Computed values

[HSE06 hybrid DFT] PdPtGe (P6₃mc), substitutional As impurity at the Ge site, sublattice concentration 1/12: density of states N(E) averaged over approximately EF ± 0.4 eV = 0.258 states/eV per atom
[r²SCAN+D3(BJ)] ordered Hf₀.₅Ti₀.₅S₀.₅Se₁.₅ (P3m1), substitutional As impurity at the Se site (site 6 of 6), sublattice concentration 1/18: density of states N(E) averaged over approximately EF ± 0.4 eV = 0.298 states/eV per atom
[r2SCAN meta-GGA] ZrMnPt₂ (P4/mmm), neutral antisite Mn on the Pt sublattice, supercell of 32 atoms: density of states N(E) averaged over approximately EF ± 0.4 eV = 0.540 states/eV per atom, spin polarization near the Fermi level = -67.61 %, net spin magnetisation per cell = 26.62 μB, maximum spin magnetic moment on a single atom = 3.626 μB
[N12] Ti₂PtPdIn₂ (P-6m2), substitutional Zn impurity at the In site (next to 3 Pd, 2 Pt and 6 Ti), sublattice concentration 1/12: density of states N(E) averaged over approximately EF ± 0.4 eV = 0.779 states/eV per atom
[DFT-LDA] PdAgTl₂Cl₆ (Fm-3m): density of states N(E) averaged over approximately EF ± 0.4 eV = 0.242 states/eV per atom
[r²SCAN+rVV10] Sn₃Se₄ (R-3m): density of states N(E) averaged over approximately EF ± 0.4 eV = 0.415 states/eV per atom
[HSE06 hybrid DFT] TaAs (Cmcm): density of states N(E) averaged over approximately EF ± 0.4 eV = 0.367 states/eV per atom
[SCAN+rVV10] RuNbO₄ (P-42₁m): density of states N(E) averaged over approximately EF ± 0.4 eV = 0.351 states/eV per atom
[optB88-vdW] RhPd₂In₄ (I4/mmm): density of states N(E) averaged over approximately EF ± 0.4 eV = 0.500 states/eV per atom
[HSE06 hybrid DFT] YScPt₂ (P2₁/m), substitutional Pd impurity at the Pt site (10-fold site), sublattice concentration 1/16: density of states N(E) averaged over approximately EF ± 0.4 eV = 0.434 states/eV per atom
[DFT (PBEsol)] Ni3Si (Pm-3m): density of states N(E) averaged over approximately EF ± 0.4 eV = 0.628 states/eV per atom
[rVV10] B19 VPt: density of states N(E) averaged over approximately EF ± 0.4 eV = 1.029 states/eV per atom
[r2SCAN meta-GGA] Ru₃NiAl₄ (Pmmm), substitutional Ag impurity at the Ni site, sublattice concentration 1/4: density of states N(E) averaged over approximately EF ± 0.4 eV = 0.439 states/eV per atom
[DFT-LDA] FeCo2Ga (Fm-3m): density of states N(E) averaged over approximately EF ± 0.4 eV = 0.601 states/eV per atom, spin polarization near the Fermi level = -25.57 %, maximum spin magnetic moment on a single atom = 2.696 μB
[optB88-vdW] SrIr₄In₆ (I-42m): density of states N(E) averaged over approximately EF ± 0.4 eV = 0.638 states/eV per atom
[HISS] CaY₃Ni₈ (Cm): density of states N(E) averaged over approximately EF ± 0.4 eV = 0.437 states/eV per atom
[HISS] Cu₂HgSnSe₂Te₂ (C2), substitutional S impurity at the Se site, sublattice concentration 1/8: density of states N(E) averaged over approximately EF ± 0.4 eV = 0.012 states/eV per atom
[r²SCAN+D3(BJ)] 4Hb-TaS₂, substitutional Gd impurity at the Ta site (site 2 of 2), with 6.25% gadolinium (remark: doubtful: the cells may be in different spin or electronic states, so their differences needn't come from the stated change): density of states N(E) averaged over approximately EF ± 0.4 eV = 0.426 states/eV per atom, spin polarization near the Fermi level = -5.80 %, net spin magnetisation per cell = 9.869 μB
[r2SCAN meta-GGA] gamma-Nb4N3 (I4/mmm), Fe substituting for Nb (5-fold site), 1 in 20: density of states N(E) averaged over approximately EF ± 0.4 eV = 0.388 states/eV per atom, spin polarization near the Fermi level = -0.99 %, net spin magnetisation per cell = 3.436 μB, maximum spin magnetic moment on a single atom = 3.191 μB
[DFT (PBEsol)] MgYSn₂ (P4/mmm), neutral Mg vacancy defect, supercell of 32 atoms: density of states N(E) averaged over approximately EF ± 0.4 eV = 0.488 states/eV per atom
[WC] Zr₂CuS₄ (I4₁/amd): density of states N(E) averaged over approximately EF ± 0.4 eV = 0.387 states/eV per atom
[r2SCAN meta-GGA] Y₃NiZn₂Al₃ (P-62m), neutral Y vacancy defect, supercell of 27 atoms: density of states N(E) averaged over approximately EF ± 0.4 eV = 0.626 states/eV per atom
[AM05] MoN (P6₃/mmc): density of states N(E) averaged over approximately EF ± 0.4 eV = 0.421 states/eV per atom
[LAK] YMn₄Al₈ (I4/mmm): density of states N(E) averaged over approximately EF ± 0.4 eV = 0.550 states/eV per atom